r2SCAN meta-GGA run on PdSe2 (space group Pa-3), Ga substituting for Pd, 1 in 8 finished: substitution energy = 0.20 eV